- the aqueous cleavage of the Ge-O bond of Ge(OH)F2-OGe(OH)3 (a cluster model of GeO2) by H3PO4, 3 further explicit waters, etchant at 1 mol/L, associative path: ωB97M-V/SMD//B3LYP-D4 (remark: this method missed its lab check) electronic energy of the reactant complex relative to the separated reactants -67.9 kJ/mol, electronic energy of the first transition state relative to the separated reactants (Ge-O forms) -62.8 kJ/mol, electronic energy of the first intermediate relative to the separated reactants (adduct) -100.2 kJ/mol, electronic energy of the second transition state relative to the separated reactants (Ge-O forms) -76.8 kJ/mol, electronic energy of the second intermediate relative to the separated reactants (adduct) -101.9 kJ/mol, electronic energy of the third transition state relative to the separated reactants (H transfer) -79.1 kJ/mol
- aqueous cleavage of the Si-N bond of Si(NHSiH3)3-NH2 (a cluster model of silicon nitride) by NH2OH (by its O), explicit solvation by 3 further H2O, 1 mol dm⁻³ etchant, by an associative mechanism: ωB97M-V/SMD//B3LYP-D4 (remark: this method missed its lab check) electronic energy of the reactant complex relative to the separated reactants -44.5 kJ/mol, electronic energy of the first transition state relative to the separated reactants (Si-O forms) 6.7 kJ/mol, electronic energy of the intermediate relative to the separated reactants (adduct) -70.1 kJ/mol, electronic energy of the second transition state relative to the separated reactants (Si-N breaks) -45.7 kJ/mol, electronic energy of the product complex relative to the separated reactants -72.3 kJ/mol
- the aqueous cleavage of the Si-O bond of Si(OH)2F-OSi(OH)3 (a cluster model of SiO2) by HO2⁻ (keeping its O-O bond), 3 further explicit waters, etchant at 1 mol/L, associative path: ωB97M-V/SMD//B3LYP-D4 (remark: this method missed its lab check) electronic energy of the reactant complex relative to the separated reactants -118.4 kJ/mol, electronic energy of the first transition state relative to the separated reactants (Si-O forms) -87.2 kJ/mol, electronic energy of the intermediate relative to the separated reactants (adduct) -119.7 kJ/mol, electronic energy of the second transition state relative to the separated reactants (Si-O breaks) -58.1 kJ/mol, electronic energy of the product complex relative to the separated reactants -106.6 kJ/mol
- cleavage of the Si–Ge bond by aqueous F⁻ in the SiH(SiH₃)₂-GeH₃ cluster model of SiGe, explicit solvation by 3 further H2O, 1 mol dm⁻³ etchant, by an associative mechanism: ωB97M-V/SMD//B3LYP-D4 (remark: this method missed its lab check) electronic energy of the reactant complex relative to the separated reactants -22.3 kJ/mol, electronic energy of the first transition state relative to the separated reactants (Si-F forms) -10.6 kJ/mol, electronic energy of the first intermediate relative to the separated reactants (adduct) -13.9 kJ/mol, electronic energy of the second intermediate relative to the separated reactants (with the bond broken and a new group on the center) 15.0 kJ/mol, electronic energy of the third transition state relative to the separated reactants (Si-O forms and H transfer) 49.1 kJ/mol, electronic energy of the product complex relative to the separated reactants -56.2 kJ/mol
- attack of H₃PO₄(aq) that breaks the Si–N bond of Si(NH₂)₃-NH₂ (a cluster representing silicon nitride), explicit solvation by 3 further H2O, 1 mol dm⁻³ etchant, by an associative mechanism: ωB97M-V/SMD//B3LYP-D4 (remark: this method missed its lab check) electronic energy of the reactant complex relative to the separated reactants -89.3 kJ/mol, electronic energy of the first transition state relative to the separated reactants (Si-O forms and H transfer) -69.4 kJ/mol, electronic energy of the first intermediate relative to the separated reactants (adduct) -173.0 kJ/mol, electronic energy of the second intermediate relative to the separated reactants (adduct) -172.6 kJ/mol, electronic energy of the second transition state relative to the separated reactants (2 H transfers) -133.5 kJ/mol, electronic energy of the third intermediate relative to the separated reactants (adduct) -160.1 kJ/mol
- the aqueous cleavage of the Al-O bond of Al(OH)2(H2O)-OAl(OH)2(H2O) (a cluster model of Al2O3) by water (helped by NH3), 3 further explicit waters, etchant at 1 mol/L, hydrolysis: ωB97M-V/SMD//B3LYP-D4 (remark: this method missed its lab check; includes the metal's uptake of water; the metal may hold too few waters; forms with a further bridge, which can be much lower, were left out) electronic energy of the reactant complex relative to the separated reactants -121.1 kJ/mol, electronic energy of the transition state relative to the separated reactants (Al-O breaks) -85.3 kJ/mol, electronic energy of the product complex relative to the separated reactants -99.6 kJ/mol
- the aqueous cleavage of the Si-O bond of SiH(OSiH3)2-OSiH3 (a cluster model of hydrogen silsesquioxane) by water, 3 further explicit waters, in pure water, associative path: ωB97M-V/SMD//B3LYP-D4 (remark: this method missed its lab check) electronic energy of the reactant complex relative to the separated reactants -26.0 kJ/mol, electronic energy of the first transition state relative to the separated reactants (Si-O forms) -1.4 kJ/mol, electronic energy of the first intermediate relative to the separated reactants (adduct) -7.2 kJ/mol, electronic energy of the second transition state relative to the separated reactants (H transfer) 27.8 kJ/mol, electronic energy of the second intermediate relative to the separated reactants (adduct) 19.4 kJ/mol, electronic energy of the third transition state relative to the separated reactants (Si-O breaks and H transfer) 22.0 kJ/mol
- Si–H bond cleavage in the silicon cluster model Si(SiH₃)₃-H by HF₂⁻ in aqueous solution, explicit solvation by 3 further H2O, 1 mol dm⁻³ etchant, by an associative mechanism: ωB97M-V/SMD//B3LYP-D4 (remark: this method missed its lab check) electronic energy of the reactant complex relative to the separated reactants -22.5 kJ/mol, electronic energy of the first transition state relative to the separated reactants (Si-F forms and 2 H transfers) 14.5 kJ/mol, electronic energy of the intermediate relative to the separated reactants (adduct) 6.6 kJ/mol, electronic energy of the second transition state relative to the separated reactants (Si-H breaks and H transfer) 43.9 kJ/mol, electronic energy of the product complex relative to the separated reactants -71.6 kJ/mol
- OH⁻-mediated Ga–P bond scission in the GaP model cluster Ga(OH)₂(H₂O)-PH₂ in water, hydrolysis in 1 M etchant with 6 extra explicit solvent waters: ωB97M-V/SMD//B3LYP-D4 (remark: this method missed its lab check; includes the metal's uptake of water; the metal may hold too few waters) electronic energy of the reactant complex relative to the separated reactants -135.2 kJ/mol, electronic energy of the first transition state relative to the separated reactants (Ga-P breaks) -35.9 kJ/mol, electronic energy of the intermediate relative to the separated reactants (with the bond broken and no new group other than water on the metal) -44.1 kJ/mol, electronic energy of the second transition state relative to the separated reactants (H transfer) -38.2 kJ/mol, electronic energy of the product complex relative to the separated reactants -125.9 kJ/mol
- aqueous cleavage of the Si-O bond of Si-OH at a corner of the cube Si8O12, whose other corners bear H (a cluster model of SiO2) by HF2⁻, explicit solvation by 3 further H2O, 1 mol dm⁻³ etchant, by an associative mechanism: ωB97M-V/SMD//B3LYP-D4 (remark: this method missed its lab check) electronic energy of the reactant complex relative to the separated reactants -47.0 kJ/mol, electronic energy of the first transition state relative to the separated reactants (Si-F forms and H transfer) -65.3 kJ/mol, electronic energy of the intermediate relative to the separated reactants (adduct) -72.2 kJ/mol, electronic energy of the second transition state relative to the separated reactants (Si-O breaks) -17.0 kJ/mol, electronic energy of the product complex relative to the separated reactants -116.2 kJ/mol
- rupture of the Si–O linkage of Si(OH)₃-OSiH₃ (a molecular model of SiO₂) on attack by HF together with CH3COOH in water, 1 M pre-complexed etchant, +3 explicit H2O, associative route: ωB97M-V/SMD//B3LYP-D4 (remark: this method missed its lab check) electronic energy of the reactant complex relative to the separated reactants -44.9 kJ/mol, electronic energy of the first transition state relative to the separated reactants (Si-F forms) -24.0 kJ/mol, electronic energy of the first intermediate relative to the separated reactants (adduct) -41.9 kJ/mol, electronic energy of the second transition state relative to the separated reactants (H transfer) -40.2 kJ/mol, electronic energy of the third transition state relative to the separated reactants (2 H transfers) -17.0 kJ/mol, electronic energy of the third intermediate relative to the separated reactants (adduct) -38.7 kJ/mol
- acid hydrolysis of the Ga–P bond in the GaP cluster model GaCl₂(H₂O)-PH₂ by aqueous H₃O⁺, hydrolysis in 1 M etchant with 3 extra explicit solvent waters: ωB97M-V/SMD//B3LYP-D4 (remark: this method missed its lab check; includes the metal's uptake of water; the metal may hold too few waters) electronic energy of the reactant complex relative to the separated reactants -47.0 kJ/mol, electronic energy of the first transition state relative to the separated reactants (H transfer) 2.7 kJ/mol, electronic energy of the intermediate relative to the separated reactants (with the bond whole and no new group other than water on the metal) -47.1 kJ/mol, electronic energy of the second transition state relative to the separated reactants (Ga-P breaks) -39.3 kJ/mol, electronic energy of the product complex relative to the separated reactants -49.4 kJ/mol
- the aqueous oxidation of the Si-Si bond of Si(BH3⁻)(SiH3)(OH)-SiH3 (a cluster model of silicon with boron) by HO2⁻, 3 further explicit waters, etchant at 1 mol/L, multistep oxidation: ωB97M-V/SMD//B3LYP-D4 (remark: this method missed its lab check; continuum solvation is poor at so high a charge) electronic energy of the reactant complex relative to the separated reactants -44.7 kJ/mol, electronic energy of the first transition state relative to the separated reactants (Si-O forms) -28.3 kJ/mol, electronic energy of the intermediate relative to the separated reactants (with the bond whole) -31.6 kJ/mol, electronic energy of the second transition state relative to the separated reactants (Si-O forms, Si-Si breaks and O-O breaks) 0.6 kJ/mol, electronic energy of the product complex relative to the separated reactants -567.2 kJ/mol
- aqueous cleavage of the Ge-H bond of GeH(GeH3)2-H (a cluster model of germanium) by F⁻ with NH4⁺, 3 extra explicit H2O, [preassociated etchant] = 1 M, direct route, no adduct: ωB97M-V/SMD//B3LYP-D4 (remark: this method missed its lab check) electronic energy of the reactant complex relative to the separated reactants -29.6 kJ/mol, electronic energy of the transition state relative to the separated reactants (Ge-F forms, Ge-H breaks and H transfer) 112.5 kJ/mol, electronic energy of the product complex relative to the separated reactants 13.6 kJ/mol
- Si–N bond scission in aqueous Si(CH₃)₂(NH₂)-NHSiH₃, a molecular model of SiCN, by H2O with the aid of H₃PO₄, explicit solvation by 3 further H2O, 1 mol dm⁻³ etchant, by an associative mechanism: ωB97M-V/SMD//B3LYP-D4 (remark: this method missed its lab check) electronic energy of the reactant complex relative to the separated reactants -86.3 kJ/mol, electronic energy of the first transition state relative to the separated reactants (Si-O forms) -62.4 kJ/mol, electronic energy of the first intermediate relative to the separated reactants (adduct) -77.9 kJ/mol, electronic energy of the second transition state relative to the separated reactants (2 H transfers) -42.3 kJ/mol, electronic energy of the second intermediate relative to the separated reactants (adduct) -115.3 kJ/mol, electronic energy of the third transition state relative to the separated reactants (Si-N breaks) -95.1 kJ/mol
- the aqueous cleavage of the Si-N bond of Si(NH2)3-NHSi(OH)3 (a cluster model of silicon nitride) by H3PO4, 3 further explicit waters, etchant at 1 mol/L, associative path: ωB97M-V/SMD//B3LYP-D4 (remark: this method missed its lab check) electronic energy of the reactant complex relative to the separated reactants -106.1 kJ/mol, electronic energy of the first transition state relative to the separated reactants (Si-O forms and H transfer) -75.9 kJ/mol, electronic energy of the first intermediate relative to the separated reactants (adduct) -170.1 kJ/mol, electronic energy of the second transition state relative to the separated reactants (H transfer) -114.7 kJ/mol, electronic energy of the second intermediate relative to the separated reactants (adduct) -136.6 kJ/mol, electronic energy of the third transition state relative to the separated reactants (H transfer) -128.6 kJ/mol